Task: estimate the SevenNet-0 (machine-learned potential) result for Co_Cu in Ti4CuGaN2 [P-6m2] (substitution level 1/4).
Answer: substitution energy 0.16 eV

Task: estimate the PBEsol result for B_N (next to 2 Ti and 4 Zr) in HfZr4TiN6 [Pm] (substitution level 1/12).
Answer: substitution energy 2.45 eV

Q: What does r2SCAN+D3(BJ) give for As_S (site 2 of 2) in SeS [P2_12_12_1] (substitution level 1/16)?
A: The substitution energy is 0.61 eV.

Q: What does PBEsol give for In_Ag in Ag2O3 [Fdd2] (substitution level 1/12)?
A: The substitution energy is -3.43 eV.

Task: estimate the r2SCAN+D3(BJ)-ATM result for Ga substituting for Si in a sheet of SiTe (1 in 18) (remark: doubtful).
Answer: substitution energy -0.56 eV

Q: What does LDA give for Be_Fe in tetragonal FeSi2 (substitution level 1/8) (remark: doubtful: it includes the strain energy of another functional's geometry)?
A: The substitution energy is 2.44 eV.

Task: estimate the PET-MAD-S 1.6 (machine-learned potential) result for In substituting for Au in Ca2PtAu [P4/mmm] (1 in 8).
Answer: substitution energy 0.72 eV

Task: estimate the r2SCAN+SOC result for P substituting for Te in V2Te [P4/nmm] (1 in 8) (remark: doubtful: it includes the strain energy of another functional's geometry).
Answer: substitution energy -0.76 eV

Task: estimate the rMS-RPBEl result for P substituting for B in AlB2-type TaB2 [P6/mmm] (1 in 16) (remark: doubtful: it includes the strain energy of another functional's geometry).
Answer: substitution energy 3.93 eV

Task: estimate the r²SCAN result for Al_Si in La2RhSi3 [P6/mmm] (substitution level 1/12).
Answer: substitution energy 0.78 eV

Q: What does HSE06 give for Ga substituting for Zn in NbIrZn [P-62m] (1 in 9)?
A: The substitution energy is -0.92 eV.

Task: estimate the r2SCAN+SOC result for Au_Cd (site 1 of 2) in CdHg2Te3 [Pm] (substitution level 1/4) (remark: doubtful: it includes the strain energy of another functional's geometry).
Answer: substitution energy 1.35 eV

Q: What does MACE-MPA-0 (machine-learned potential) give for Ti substituting for Ga in AgCd2GaS4 [Pmn21] (1 in 4)?
A: The substitution energy is -1.07 eV.

Task: estimate the MACE-MPA-0 (machine-learned potential) result for Ni_Ir (next to 12 Ir) in Ir3Rh [P4/mmm] (substitution level 1/24).
Answer: substitution energy 0.17 eV

Q: What does PBEsol give for K_Bi in rhombohedral Bi (substitution level 1/32)?
A: The substitution energy is 0.14 eV.

Task: estimate the HSE06 result for Mn_Ti (3-fold site) in Ti8C5 [R-3m] (substitution level 1/16) (remark: doubtful: it includes the strain energy of another functional's geometry).
Answer: substitution energy 1.66 eV

Q: What does r2SCAN+SOC give for Zr substituting for Y (site 1 of 3) in Y5Ag [P4/mmm] (1 in 20)?
A: The substitution energy is 0.25 eV.

Task: estimate the OFR2 result for Ga_Pt (site 1 of 2) in SnPt3Se8 [C2/m] (substitution level 1/6) (remark: doubtful: it includes the strain energy of another functional's geometry).
Answer: substitution energy 0.20 eV

Task: estimate the SevenNet-0 (machine-learned potential) result for Cu_Al (site 3 of 3) in h-TiAl2 (substitution level 1/24).
Answer: substitution energy 0.46 eV

Task: estimate the SevenNet-0 (machine-learned potential) result for Mg_Zn in sphalerite (ZnS) (substitution level 1/16).
Answer: substitution energy -1.12 eV

Task: estimate the PET-OMat-S (machine-learned potential) result for Sn_Pt (next to 6 Te) in Pt2Te3 [R-3m] (substitution level 1/16).
Answer: substitution energy 1.05 eV

Task: estimate the OFR2 result for Ta_Hf in Hf2Si [I4/mcm] (substitution level 1/16) (remark: doubtful: it includes the strain energy of another functional's geometry).
Answer: substitution energy 0.25 eV

Q: What does mBEEF give for B_C in Yb2CN2O2 [P-3m1] (substitution level 1/4) (remark: doubtful: it includes the strain energy of another functional's geometry)?
A: The substitution energy is 1.15 eV.

Task: estimate the HSE06 result for Na substituting for Ti in NiAs-type TiSe [P63/mmc] (1 in 18) (remark: doubtful: it includes the strain energy of another functional's geometry).
Answer: substitution energy 0.89 eV